Simulation summary

Within r2SCAN+rVV10//rev-vdW-DF2, Ru(10-15) with an adsorbed PhEt layer (1.69 nm² cell, PhEt: ethylbenzene) (remark: not checked against measurements) is found to have an average E_ads at 0.6 adsorbates/nm², negative for exothermic adsorption of -3.15 eV, an average E_ads at 1.2 adsorbates/nm², negative for exothermic adsorption of -2.97 eV, an average E_ads at 1.8 adsorbates/nm², negative for exothermic adsorption of -2.94 eV and an average E_ads at 2.4 adsorbates/nm², negative for exothermic adsorption of -2.84 eV.
C6H6(ads) on Mo(111) (A = 1.55 nm²) was studied in RPBE//rev-vdW-DF2 (remark: not checked against measurements), where its average E_ads at 0.6 adsorbates/nm², negative for exothermic adsorption equals -0.41 eV, its average E_ads at 1.3 adsorbates/nm², negative for exothermic adsorption equals -0.44 eV, its average E_ads at 1.9 adsorbates/nm², negative for exothermic adsorption equals -0.47 eV and its average E_ads at 2.6 adsorbates/nm², negative for exothermic adsorption equals -0.01 eV.